First-principles data

Cs2MnSe2 in Ibam, neutral Se interstitial, 30-atom cell by HSEsol (remark: not the ground state) -> theoretical widest gap near the Fermi level 2.471 eV, theoretical gap between filled and empty levels 2.471 eV, net spin moment of the cell 30 μB, largest spin moment on one atom 4.515 μB
Nb6VPd in I4/mmm by GGA-PBEsol -> theoretical band gap 0.00 eV